Relaxed structures from a DFT study of these cases:
- an N vacancy with added 2 F near the interface of Si3N4 on the polar faces of Al0.25Ga0.75N
- an N vacancy near the interface of Si3N4 on the polar faces of Al0.25Ga0.75N

They can include metastable forms and reference structures, such as a clean host or a free molecule. Learned potentials proposed many of the starting structures, and made any amorphous part.

A periodic cell (Al20F2Ga55H21N145Si50, net moment 1 μB), relaxed in r2SCAN:
293
Lattice="11.4786 0 0 -0.4415 11.4701 0 -0.3003 -0.2072 23.7841" pbc="T T T"
H 7.269 10.331 0.014
N 10.199 1.196 0.473
N 0.043 6.628 0.541
N 9.177 4.406 0.678
N 6.994 1.981 0.774
N 3.835 2.714 0.832
N 0.75 3.519 0.839
N 6.095 5.027 0.762
N 2.128 8.898 0.832
N 10.565 9.68 0.813
N 4.31 11.077 0.775
N 1.639 0.416 0.94
N 3.105 5.806 0.936
N 8.308 7.372 0.914
N 5.248 8.042 0.901
N 7.471 10.424 0.999
Ga 8.743 2.498 1.238
Ga 10.143 7.858 1.328
Al 9.252 10.968 1.307
Ga 6.54 0.281 1.419
Ga 3.363 0.893 1.431
Al 0.407 1.677 1.351
Ga 5.692 3.189 1.39
Ga 2.583 4.098 1.449
Ga 10.953 4.872 1.398
Ga 7.839 5.574 1.44
Al 4.768 6.269 1.44
Ga 1.795 7.048 1.367
Al 0.843 10.188 1.405
Ga 6.99 8.634 1.534
Ga 3.905 9.329 1.488
N 8.794 2.522 3.245
N 9.231 10.942 3.224
N 0.361 1.759 3.265
N 5.668 3.328 3.347
N 10.969 4.852 3.309
N 10.107 7.848 3.288
N 0.864 10.079 3.316
N 6.532 0.214 3.365
N 3.496 0.96 3.375
N 2.581 4.061 3.396
N 7.831 5.554 3.364
N 4.829 6.334 3.362
N 1.74 7.116 3.363
N 6.953 8.619 3.443
N 3.901 9.325 3.411
Ga 1.689 0.451 3.909
Ga 10.099 1.248 3.933
Ga 7.002 2.021 3.926
Ga 9.207 4.292 3.947
Al 3.047 5.834 3.917
Ga 10.55 9.655 3.924
Ga 3.909 2.759 3.978
Ga 0.81 3.523 3.958
Al 6.092 5.062 3.966
Ga -0.027 6.615 3.987
Ga 8.337 7.35 3.972
Al 5.22 8.084 4.004
Al 2.142 8.86 3.985
Ga 7.459 10.441 3.961
Ga 4.349 11.15 4.025
N 3.005 5.852 5.841
N 1.699 0.471 5.879
N 10.098 1.239 5.884
N 6.994 1.972 5.894
N 3.906 2.761 5.918
N 0.781 3.555 5.911
N 9.26 4.312 5.898
N 6.115 5.054 5.851
N -0.023 6.571 5.941
N 8.343 7.374 5.912
N 5.196 8.14 5.883
N 2.171 8.859 5.885
N 10.539 9.662 5.878
N 7.426 10.469 5.912
N 4.375 11.141 5.974
Al 6.551 0.229 6.525
Ga 0.387 1.748 6.543
Ga 8.764 2.511 6.511
Ga 5.677 3.271 6.534
Ga 2.579 4.057 6.513
Al 10.992 4.812 6.516
Ga 7.88 5.568 6.49
Ga 4.781 6.33 6.508
Al 1.732 7.105 6.486
Ga 10.122 7.885 6.531
Ga 6.977 8.66 6.493
Al 3.898 9.38 6.513
Ga 0.842 10.154 6.531
Ga 9.213 10.931 6.534
Ga 3.46 0.977 6.554
N 6.542 0.241 8.425
N 11.007 4.807 8.417
N 7.84 5.574 8.428
N 1.742 7.106 8.38
N 6.94 8.649 8.438
N 3.922 9.349 8.399
N 3.427 1.018 8.511
N 0.416 1.713 8.507
N 8.762 2.524 8.454
N 5.644 3.306 8.491
N 2.625 4.011 8.469
N 4.837 6.331 8.463
N 10.12 7.926 8.488
N 0.861 10.201 8.499
N 9.213 10.937 8.487
Ga 9.212 4.328 9.021
Al 6.118 5.056 9.049
Ga -0.013 6.61 9.017
Ga 8.305 7.388 8.986
Al 5.213 8.11 9.018
Al 1.72 0.468 9.144
Ga 10.09 1.259 9.112
Ga 6.985 2.016 9.109
Al 3.915 2.765 9.109
Ga 0.861 3.518 9.115
Ga 3.039 5.812 9.08
Ga 2.166 8.873 9.109
Ga 7.424 10.434 9.082
Ga 4.314 11.157 9.064
Ga 10.577 9.738 9.159
N 6.163 5.059 10.94
N 8.338 7.438 10.909
N 5.182 8.11 10.899
N 1.641 0.45 11.044
N 3.931 2.779 10.998
N 9.222 4.349 10.952
N 2.984 5.826 11.019
N 0.01 6.665 10.975
N 7.423 10.435 11.036
N 4.266 11.074 10.993
N 10.058 1.323 11.057
N 7.048 2.008 11.078
N 0.835 3.495 11.109
N 2.186 8.816 11.085
N 10.572 9.778 11.197
Ga 10.111 7.947 11.407
Ga 11.009 4.864 11.501
Ga 7.896 5.667 11.543
Ga 6.454 0.191 11.613
Al 0.353 1.709 11.64
Al 8.785 2.616 11.593
Ga 4.791 6.296 11.562
Ga 6.929 8.643 11.558
Al 3.929 9.312 11.612
Ga 5.688 3.28 11.664
Al 1.742 7.07 11.679
Ga 3.442 0.98 11.768
Ga 2.629 4.034 11.783
Ga 9.108 11.052 11.763
Ga 0.959 10.14 11.858
H 0.215 1.521 13.22
F 8.996 8.869 13.206
N 6.087 -0.118 13.427
N 8.931 3.051 13.398
N 8.357 6.011 13.414
N 6.739 8.278 13.427
H 4.095 1.336 13.518
N 10.947 5.146 13.46
N 4.904 6.148 13.466
F 10.729 7.695 13.524
N 5.641 3.352 13.636
N 1.684 7.023 13.589
N 4.018 8.77 13.585
N 2.946 4.207 13.665
N 8.996 0.081 13.793
H 0.044 4.369 13.835
N 1.484 9.756 13.831
H 6.599 3.563 13.916
Si 9.237 4.666 13.936
H 4.295 9.705 13.937
Si 8.187 7.616 13.966
Si 5.338 7.635 14.082
Si 4.557 4.653 14.187
Si 0.192 6.588 14.233
H 0.453 2.579 14.338
Si 2.433 8.369 14.346
H 9.306 11.068 14.328
Si 5.425 1.234 14.389
Si 6.938 11.217 14.503
Si 8.763 1.787 14.558
N 0.561 3.324 15.043
N 7.176 1.413 15.094
Si 2.198 3.818 15.133
Si 0.868 10.584 15.121
N 1.507 0.782 15.388
N 10.643 10.634 15.544
N 9.242 4.393 15.594
N 8.505 7.924 15.647
N 3.381 2.673 15.735
N 4.611 0.34 15.843
N 10.04 1.842 15.773
N 5.68 7.653 15.783
N 6.601 10.187 15.812
N 4.697 4.806 15.936
N -0.31 6.737 15.885
Si 10.605 3.442 16.035
N 2.817 8.05 16.041
Si -0.141 0.804 16.128
Si 3.014 1.114 16.183
N 1.949 5.204 16.25
H 9.114 5.161 16.239
Si 7.035 8.604 16.299
Si 9.837 7.576 16.712
Si 4.55 3.31 16.833
Si 4.375 7.905 16.805
N 1.279 10.014 16.769
Si 5.252 10.823 16.819
H 6.393 2 16.887
Si 3.454 5.359 17.052
Si 0.521 5.683 17.062
Si -0.373 10.201 17.163
N 11.063 4.171 17.49
Si 2.509 9.158 17.475
N 4.261 9.527 17.473
N 5.704 2.327 17.574
H 6.811 6.03 17.673
N 2.558 1.329 17.818
N 10.314 8.892 17.782
N -0.172 0.315 17.863
N 9.4 6.427 17.901
N 6.867 0.097 18.05
N 4.05 6.659 17.97
N 7.107 8.738 18.011
N 3.502 3.975 18.057
H 1.977 0.613 18.224
H 8.738 2.112 18.5
N 0.615 6.711 18.463
Si 7.93 5.981 18.626
Si 7.382 10.336 18.742
Si 2.664 2.717 18.8
Si 10.05 3.854 18.93
Si 5.933 1.259 19.009
N 9.616 2.18 19.01
N 8.351 4.419 19.183
Si 10.56 6.487 19.213
N 2.096 8.826 19.207
Si 10.351 0.665 19.291
N 8.986 10.639 19.369
Si 10.117 9.269 19.492
Si 6.499 8.101 19.576
Si 4.27 6.253 19.689
N 4.981 -0.069 19.818
N 1.283 3.014 19.828
Si 1.605 7.249 19.82
N 10.914 4.96 19.94
N 3.79 2.298 20.003
N 5.425 4.888 20.024
N 7.505 6.839 20.089
N 4.895 7.898 20.136
N 6.397 2.469 20.227
N 2.562 5.838 20.151
N 9.901 7.743 20.159
N 6.638 9.729 20.174
Si 7.105 4.041 20.288
N 2.138 0.3 20.383
Si 1.716 10.047 20.449
Si 1.117 4.637 20.479
N -0.032 9.869 20.456
Si 4.893 3.355 20.615
Si 3.772 0.732 20.655
Si 4.782 9.724 20.657
Si 1.124 1.582 20.917
N 10.985 0.918 21.006
H -0.397 10.683 20.968
Si 8.697 7.351 21.318
N 0.704 7.36 21.431
H 0.162 8.224 21.385
N 3.141 9.863 21.537
Si 7.263 10.074 21.771
N 8.369 0.264 22.014
N 7.351 4.314 22.029
N 0.767 4.819 22.189
N 9.547 6.018 22.219
N 8.211 8.726 22.169
H 7.562 0.809 22.343
N 4.073 0.932 22.335
N 4.513 3.639 22.272
N 5.535 10.134 22.263
Si 9.805 1.245 22.377
N 1.665 2.288 22.4
N 10.106 3.025 22.378
H 5.474 6.136 22.388
Si -0.165 6.234 22.509
Si 8.958 4.395 22.687
Si 5.768 4.746 22.792
Si 4.055 10.819 22.811
Si 3.424 2.406 22.896
Si 0.367 3.34 22.901
H 1.904 8.67 23.595
H 10.213 9.448 23.573
H 7.953 7.326 23.686
H 4.978 7.896 23.664

A periodic cell (Al20F2Ga55H21N145Si50, charge +1), relaxed in HSE06:
293
Lattice="11.4786 0 0 -0.4415 11.4701 0 -0.3003 -0.2072 23.7841" pbc="T T T"
H 7.305 10.323 0.019
N 10.197 1.203 0.473
N 0.036 6.635 0.536
N 9.173 4.412 0.677
N 6.992 1.985 0.8
N 3.832 2.718 0.832
N 0.748 3.526 0.838
N 6.09 5.031 0.763
N 2.124 8.904 0.847
N 10.564 9.685 0.83
N 4.307 11.078 0.77
N 8.307 7.378 0.921
N 5.246 8.046 0.916
N 1.637 0.419 0.961
N 3.099 5.81 0.966
N 7.474 10.424 1.008
Ga 8.743 2.503 1.242
Ga 10.14 7.863 1.337
Al 9.253 10.974 1.321
Ga 6.54 0.278 1.42
Ga 3.365 0.896 1.434
Al 0.406 1.682 1.355
Ga 5.688 3.195 1.395
Ga 10.95 4.877 1.395
Ga 7.834 5.579 1.44
Ga 1.787 7.055 1.373
Al 0.84 10.193 1.424
Ga 2.579 4.097 1.456
Al 4.765 6.272 1.452
Ga 6.989 8.635 1.544
Ga 3.902 9.332 1.494
N 9.231 10.943 3.239
N 0.36 1.762 3.272
N 8.795 2.522 3.253
N 10.967 4.853 3.31
N 10.105 7.847 3.299
N 0.863 10.081 3.333
N 6.531 0.211 3.37
N 3.498 0.96 3.381
N 5.666 3.327 3.355
N 2.578 4.058 3.405
N 7.83 5.554 3.367
N 4.831 6.334 3.374
N 1.735 7.118 3.372
N 3.901 9.327 3.421
N 6.953 8.619 3.455
Ga 1.691 0.454 3.908
Ga 10.101 1.25 3.938
Ga 7.002 2.019 3.922
Ga 9.206 4.293 3.947
Al 3.045 5.834 3.911
Ga 10.55 9.653 3.932
Ga 3.909 2.76 3.983
Ga 0.806 3.526 3.96
Al 6.093 5.061 3.97
Ga -0.029 6.614 3.991
Ga 8.335 7.348 3.977
Al 5.219 8.084 4.01
Al 2.143 8.859 3.993
Ga 7.456 10.442 3.965
Ga 4.349 11.149 4.03
N 3.006 5.848 5.844
N 1.701 0.469 5.887
N 10.102 1.236 5.894
N 6.995 1.967 5.9
N 3.905 2.756 5.928
N 0.781 3.549 5.919
N 9.259 4.308 5.903
N 6.116 5.048 5.858
N -0.025 6.566 5.948
N 8.343 7.369 5.922
N 5.196 8.135 5.892
N 2.17 8.857 5.897
N 10.541 9.659 5.89
N 7.427 10.464 5.92
N 4.375 11.137 5.984
Al 6.552 0.223 6.525
Ga 0.391 1.741 6.548
Ga 8.767 2.506 6.507
Ga 5.677 3.265 6.529
Ga 2.578 4.055 6.507
Al 10.991 4.807 6.516
Ga 7.88 5.563 6.49
Ga 4.782 6.323 6.504
Al 1.733 7.099 6.482
Ga 10.122 7.88 6.531
Ga 6.977 8.656 6.492
Al 3.9 9.373 6.514
Ga 0.843 10.156 6.534
Ga 9.212 10.928 6.534
Ga 3.46 0.971 6.555
N 6.542 0.23 8.434
N 11.007 4.797 8.42
N 7.839 5.564 8.435
N 1.744 7.099 8.38
N 6.942 8.64 8.442
N 3.925 9.339 8.407
N 3.432 1.008 8.523
N 0.423 1.701 8.526
N 8.766 2.516 8.456
N 5.644 3.295 8.495
N 2.624 4.008 8.471
N 4.839 6.316 8.468
N 10.12 7.918 8.495
N 0.864 10.201 8.514
N 9.212 10.93 8.494
Ga 9.213 4.319 9.017
Al 6.12 5.041 9.049
Ga -0.01 6.601 9.007
Ga 8.304 7.377 8.98
Al 5.216 8.093 9.011
Ga 10.092 1.251 9.108
Ga 6.991 2.009 9.091
Al 3.911 2.763 9.092
Ga 0.861 3.512 9.109
Ga 3.04 5.808 9.073
Ga 2.164 8.863 9.101
Ga 10.577 9.73 9.149
Ga 7.425 10.422 9.078
Ga 4.318 11.142 9.056
Al 1.731 0.463 9.161
N 8.339 7.425 10.907
N 5.186 8.08 10.896
N 3.919 2.768 10.997
N 9.225 4.34 10.951
N 6.164 5.018 10.96
N 2.985 5.82 11.02
N 0.009 6.655 10.968
N 7.42 10.422 11.045
N 4.268 11.052 11.003
N 1.696 0.455 11.096
N 10.068 1.311 11.059
N 7.052 1.995 11.068
N 0.836 3.492 11.106
N 2.181 8.806 11.08
N 10.575 9.774 11.195
Ga 10.114 7.937 11.384
Ga 11.006 4.859 11.499
Ga 7.903 5.654 11.543
Ga 6.464 0.185 11.596
Al 0.359 1.712 11.639
Al 8.793 2.608 11.587
Ga 5.682 3.239 11.626
Ga 4.793 6.268 11.558
Ga 6.931 8.622 11.551
Al 3.926 9.273 11.595
Ga 3.488 0.974 11.697
Al 1.735 7.063 11.675
Ga 2.613 4.043 11.772
Ga 9.112 11.041 11.752
Ga 0.955 10.121 11.86
H 0.229 1.537 13.22
F 8.973 8.871 13.214
H 3.74 1.132 13.293
N 6.075 0.031 13.426
N 8.909 3.054 13.393
N 8.352 6.009 13.412
N 6.721 8.253 13.418
N 10.937 5.142 13.459
N 4.961 6.055 13.465
F 10.712 7.689 13.507
N 1.664 7.024 13.586
N 4.016 8.714 13.571
N 5.543 3.136 13.72
N 2.911 4.21 13.661
N 8.987 0.096 13.797
H 0.031 4.371 13.84
N 1.499 9.769 13.823
Si 9.231 4.668 13.933
H 4.306 9.633 13.942
H 6.509 3.376 13.961
Si 8.178 7.614 13.964
Si 5.34 7.573 14.077
Si 4.504 4.606 14.217
Si 0.17 6.591 14.229
Si 2.422 8.365 14.342
H 9.289 11.076 14.338
Si 5.546 1.354 14.442
H 0.446 2.593 14.355
Si 6.935 11.25 14.497
Si 8.794 1.8 14.564
N 7.215 1.44 15.142
N 0.547 3.338 15.055
Si 2.167 3.853 15.144
Si 0.867 10.592 15.112
N 1.508 0.794 15.37
N 10.644 10.656 15.528
N 9.229 4.391 15.59
N 8.485 7.931 15.643
N 3.371 2.714 15.716
N 4.634 0.454 15.772
N 10.055 1.855 15.769
N 5.667 7.655 15.774
N 6.577 10.202 15.776
N 4.677 4.817 15.944
N -0.335 6.746 15.876
Si 10.595 3.459 16.044
N 2.802 8.053 16.035
Si -0.13 0.817 16.126
Si 3.003 1.157 16.157
N 1.928 5.231 16.249
H 9.089 5.156 16.235
Si 7.016 8.617 16.282
Si 9.818 7.585 16.71
N 1.265 10.025 16.75
Si 4.364 7.935 16.79
Si 5.254 10.873 16.785
H 6.396 2.053 16.925
Si 4.518 3.333 16.856
Si 3.429 5.389 17.055
Si 0.493 5.705 17.062
Si -0.386 10.214 17.151
N 4.232 9.585 17.4
N 11.049 4.196 17.491
Si 2.493 9.173 17.46
N 5.673 2.351 17.585
H 6.804 6.048 17.673
N 2.56 1.355 17.794
N 10.295 8.906 17.765
N -0.171 0.327 17.851
N 9.393 6.437 17.9
N 6.835 0.124 18.031
N 4.04 6.69 17.963
N 7.079 8.769 17.992
N 3.472 4.002 18.06
H 1.999 0.624 18.204
N 0.6 6.735 18.454
H 8.71 2.141 18.568
Si 7.923 5.996 18.629
Si 7.36 10.363 18.727
Si 2.657 2.727 18.806
Si 10.044 3.879 18.933
Si 5.895 1.281 19.017
N 9.627 2.203 18.999
N 8.346 4.438 19.191
Si 10.551 6.509 19.216
N 2.096 8.843 19.188
Si 10.351 0.682 19.285
N 8.971 10.664 19.341
Si 10.099 9.29 19.474
Si 6.491 8.124 19.564
Si 4.262 6.274 19.684
N 4.973 -0.062 19.812
N 1.287 3.032 19.833
Si 1.593 7.266 19.807
N 10.916 4.981 19.937
N 3.809 2.293 19.978
N 5.413 4.905 20.026
N 2.552 5.861 20.139
N 7.493 6.86 20.08
N 4.886 7.925 20.117
N 6.394 2.49 20.224
N 9.883 7.768 20.151
N 6.631 9.752 20.161
Si 7.094 4.065 20.293
N 2.129 0.32 20.363
N -0.038 9.889 20.421
Si 1.709 10.065 20.427
Si 1.115 4.66 20.479
Si 4.888 3.365 20.616
Si 3.763 0.731 20.658
Si 4.775 9.742 20.651
Si 1.119 1.598 20.915
H -0.401 10.697 20.941
N 10.981 0.929 21.001
Si 8.683 7.368 21.313
N 0.683 7.369 21.407
H 0.134 8.226 21.352
N 3.134 9.891 21.516
Si 7.255 10.087 21.763
N 8.369 0.271 22.016
N 7.341 4.33 22.03
N 0.761 4.83 22.187
N 9.537 6.032 22.211
N 8.192 8.736 22.164
N 5.526 10.147 22.249
H 7.561 0.821 22.326
N 4.061 0.941 22.333
N 4.503 3.643 22.269
Si 9.803 1.252 22.381
N 1.66 2.298 22.399
N 10.101 3.032 22.381
H 5.454 6.14 22.391
Si -0.178 6.242 22.5
Si 8.951 4.405 22.688
Si 5.757 4.752 22.793
Si 4.05 10.829 22.805
Si 3.416 2.413 22.897
Si 0.36 3.349 22.9
H 1.891 8.686 23.611
H 10.219 9.461 23.592
H 7.955 7.333 23.695
H 4.976 7.891 23.681

A periodic cell (Al20F2Ga55H21N145Si50, charge +1), relaxed in HSE06:
293
Lattice="11.4786 0 0 -0.4415 11.4701 0 -0.3003 -0.2072 23.7841" pbc="T T T"
H 7.305 10.316 0.019
N 10.197 1.2 0.471
N 0.037 6.635 0.538
N 9.173 4.412 0.678
N 6.992 1.982 0.795
N 3.832 2.715 0.834
N 0.749 3.524 0.839
N 6.091 5.029 0.767
N 2.124 8.901 0.85
N 10.564 9.684 0.832
N 4.307 11.075 0.769
N 8.307 7.376 0.923
N 5.246 8.043 0.918
N 1.637 0.417 0.956
N 3.1 5.808 0.963
N 7.474 10.421 1.007
Ga 8.74 2.502 1.246
Ga 10.14 7.862 1.342
Al 9.253 10.97 1.324
Ga 6.541 0.277 1.421
Ga 3.364 0.893 1.437
Al 0.407 1.679 1.358
Ga 5.689 3.192 1.399
Ga 10.951 4.874 1.399
Ga 7.835 5.577 1.447
Ga 1.789 7.052 1.378
Al 0.84 10.191 1.428
Ga 2.58 4.097 1.461
Al 4.764 6.27 1.457
Ga 6.989 8.633 1.549
Ga 3.902 9.329 1.498
N 9.23 10.941 3.239
N 0.36 1.759 3.273
N 8.794 2.52 3.253
N 10.966 4.851 3.312
N 10.105 7.845 3.302
N 0.863 10.079 3.335
N 6.53 0.209 3.369
N 3.497 0.957 3.382
N 5.666 3.324 3.357
N 2.578 4.056 3.407
N 7.83 5.551 3.371
N 4.83 6.331 3.377
N 1.735 7.114 3.375
N 3.901 9.324 3.423
N 6.952 8.616 3.457
Ga 1.69 0.451 3.915
Ga 10.1 1.247 3.941
Ga 7.001 2.016 3.929
Al 3.045 5.831 3.918
Ga 10.549 9.652 3.936
Ga 3.909 2.757 3.986
Ga 0.806 3.523 3.964
Ga 9.206 4.289 3.953
Al 6.092 5.057 3.975
Ga -0.03 6.612 3.996
Ga 8.334 7.346 3.984
Al 5.218 8.081 4.015
Al 2.142 8.856 3.997
Ga 7.455 10.44 3.969
Ga 4.349 11.146 4.033
N 3.005 5.845 5.848
N 1.7 0.466 5.89
N 10.1 1.233 5.893
N 6.994 1.963 5.903
N 3.905 2.753 5.929
N 0.779 3.546 5.921
N 9.258 4.304 5.907
N 6.115 5.045 5.861
N 8.341 7.367 5.927
N 5.196 8.131 5.895
N 2.169 8.854 5.899
N 10.538 9.656 5.892
N 7.425 10.462 5.921
N -0.026 6.564 5.952
N 4.375 11.133 5.985
Al 6.552 0.22 6.533
Ga 8.766 2.501 6.515
Ga 5.676 3.261 6.535
Ga 2.577 4.05 6.512
Al 10.99 4.804 6.52
Ga 7.879 5.559 6.496
Ga 4.781 6.32 6.509
Al 1.732 7.096 6.486
Ga 10.121 7.88 6.539
Ga 6.976 8.655 6.5
Al 3.899 9.37 6.517
Ga 0.84 10.152 6.538
Ga 9.21 10.926 6.541
Ga 3.46 0.968 6.558
Ga 0.387 1.738 6.552
N 6.543 0.226 8.438
N 11.005 4.795 8.423
N 7.837 5.559 8.439
N 1.742 7.094 8.383
N 6.941 8.64 8.448
N 3.924 9.336 8.409
N 3.432 1.005 8.522
N 0.418 1.699 8.524
N 8.765 2.51 8.461
N 5.643 3.29 8.498
N 2.623 4.003 8.473
N 4.839 6.312 8.471
N 10.118 7.918 8.502
N 0.858 10.195 8.515
N 9.208 10.929 8.494
Ga 9.211 4.312 9.022
Ga -0.014 6.598 9.011
Ga 8.301 7.373 8.985
Al 5.217 8.091 9.014
Ga 10.089 1.242 9.127
Ga 6.99 2.003 9.1
Al 3.91 2.757 9.097
Ga 0.859 3.507 9.111
Al 6.118 5.036 9.054
Ga 3.039 5.803 9.076
Ga 2.163 8.86 9.098
Ga 7.428 10.423 9.1
Ga 4.319 11.14 9.062
Al 1.727 0.46 9.153
Ga 10.567 9.736 9.166
N 8.335 7.418 10.911
N 5.184 8.075 10.899
N 3.917 2.761 11
N 9.222 4.333 10.954
N 6.161 5.012 10.965
N 2.985 5.815 11.023
N 0.006 6.651 10.975
N 4.266 11.05 11.003
N 1.686 0.449 11.076
N 10.071 1.308 11.067
N 7.051 1.992 11.076
N 0.836 3.49 11.107
N 2.181 8.799 11.078
N 7.419 10.422 11.057
N 10.563 9.777 11.207
Ga 10.109 7.941 11.379
Ga 11.002 4.853 11.499
Ga 7.902 5.646 11.543
Ga 6.931 8.624 11.549
Ga 6.463 0.181 11.618
Al 0.357 1.706 11.634
Al 8.797 2.595 11.598
Ga 5.68 3.229 11.63
Ga 4.793 6.263 11.558
Al 3.926 9.273 11.589
Ga 3.474 0.964 11.702
Al 1.733 7.056 11.673
Ga 2.614 4.035 11.772
Ga 0.943 10.119 11.819
Ga 9.088 11.066 11.87
H 0.27 1.541 13.222
F 8.983 8.848 13.215
H 3.615 1.1 13.285
N 6.033 0.023 13.443
N 8.936 3.045 13.399
N 8.357 5.997 13.415
N 6.725 8.246 13.419
N 10.944 5.137 13.466
N 4.962 6.049 13.468
F 10.731 7.694 13.527
N 1.673 7.011 13.589
N 4.023 8.708 13.571
N 8.952 0.116 13.727
N 5.544 3.128 13.738
N 2.909 4.208 13.667
H 0.039 4.365 13.829
N 1.508 9.753 13.812
Si 9.232 4.653 13.937
H 4.317 9.632 13.931
H 6.512 3.375 13.97
Si 8.179 7.598 13.96
Si 5.345 7.567 14.075
Si 4.505 4.6 14.22
Si 0.178 6.582 14.233
H 0.443 2.599 14.346
Si 2.435 8.348 14.335
Si 6.971 11.243 14.447
Si 5.607 1.353 14.474
Si 8.827 1.718 14.501
H 9.832 10.537 14.964
N 0.551 3.315 15.078
Si 2.167 3.854 15.149
Si 0.934 10.588 15.098
N 7.243 1.428 15.156
N 1.529 0.774 15.399
N 10.675 10.668 15.529
N 9.225 4.398 15.597
N 8.497 7.942 15.639
N 3.368 2.724 15.732
N 4.649 0.468 15.789
N 10.063 1.84 15.767
N 5.674 7.65 15.774
N 6.587 10.205 15.76
N 4.676 4.825 15.948
N -0.332 6.742 15.882
Si 10.578 3.455 16.042
N 2.805 8.054 16.035
Si -0.083 0.885 16.152
Si 3.037 1.166 16.172
H 9.101 5.17 16.236
N 1.924 5.23 16.254
Si 7.018 8.627 16.272
Si 9.816 7.57 16.709
N 1.253 10.011 16.736
Si 4.373 7.937 16.789
Si 5.275 10.875 16.771
H 6.406 2.066 16.925
Si 4.526 3.345 16.863
Si 3.428 5.395 17.056
Si 0.489 5.698 17.066
Si -0.365 10.213 17.202
N 4.234 9.591 17.39
N 11.043 4.19 17.492
Si 2.5 9.169 17.453
N 5.684 2.364 17.588
H 6.802 6.046 17.673
N -0.158 0.331 17.847
N 2.567 1.363 17.801
N 10.28 8.913 17.758
N 9.39 6.436 17.906
N 6.841 0.127 18.029
N 4.038 6.697 17.964
N 7.08 8.773 17.987
N 3.475 4.013 18.067
H 2.071 0.612 18.252
H 8.74 2.13 18.496
N 0.594 6.737 18.455
Si 7.918 5.994 18.631
Si 7.359 10.366 18.723
Si 2.662 2.739 18.812
Si 10.041 3.879 18.933
Si 5.903 1.284 19.014
N 9.626 2.2 18.989
N 8.346 4.437 19.193
Si 10.549 6.505 19.221
N 2.091 8.848 19.178
Si 10.349 0.687 19.295
N 8.975 10.668 19.334
Si 10.089 9.288 19.482
Si 6.492 8.128 19.56
Si 4.263 6.276 19.684
N 4.974 -0.057 19.808
N 1.287 3.037 19.832
Si 1.59 7.269 19.805
N 10.914 4.979 19.938
N 3.805 2.299 19.986
N 5.413 4.907 20.028
N 2.551 5.866 20.138
N 7.492 6.862 20.08
N 4.887 7.929 20.113
N 6.392 2.49 20.227
N 9.881 7.767 20.152
N 6.635 9.755 20.159
Si 7.095 4.063 20.297
N 2.13 0.322 20.358
N -0.038 9.896 20.404
Si 1.712 10.066 20.424
Si 1.114 4.662 20.482
Si 4.889 3.367 20.621
Si 4.777 9.746 20.647
Si 3.766 0.734 20.659
Si 1.122 1.603 20.914
H -0.4 10.706 20.925
N 10.983 0.933 20.997
Si 8.68 7.368 21.316
N 0.681 7.372 21.405
H 0.129 8.226 21.352
N 3.134 9.892 21.511
Si 7.254 10.091 21.763
N 8.37 0.273 22.011
N 7.342 4.331 22.032
N 0.76 4.833 22.189
N 9.536 6.033 22.211
N 8.193 8.741 22.16
N 5.525 10.15 22.244
H 7.561 0.826 22.314
N 4.06 0.94 22.333
N 4.504 3.644 22.273
Si 9.802 1.253 22.388
N 1.661 2.3 22.398
N 10.102 3.032 22.38
H 5.456 6.139 22.394
Si -0.178 6.244 22.505
Si 8.951 4.406 22.692
Si 5.758 4.752 22.799
Si 4.049 10.829 22.807
Si 3.418 2.413 22.901
Si 0.361 3.35 22.903
H 1.891 8.683 23.614
H 10.219 9.459 23.594
H 7.955 7.327 23.698
H 4.976 7.885 23.683
